trigonal V2STe2 [P3m1, #156] ((0001) in-plane biaxial strain of -3.6%) was studied in MACE-MPA-0 (machine-learned potential), where its V/N equals 23 Å³/atom. HfTiNbN3 [P-3m1] (+3% uniaxial strain along [0001], other dimensions held) was studied in PET-OMat-S (machine-learned potential), where its energy relative to the unstrained structure equals 11.57 meV/atom and its applied uniaxial stress (σ > 0 for tension) equals 11.29 GPa. orthorhombic VCl2I2 [Cmmm, #65] (lattice parameters set to TaCl2I2 values) was studied in LDA, where its largest local spin magnetic moment μ_spin equals 1.068 μ_B. Within SCAN, cubic Mn3NiN [Pm-3m, #221] (remark: doubtful) is found to have a formation energy per atom of -0.3 eV atom⁻¹.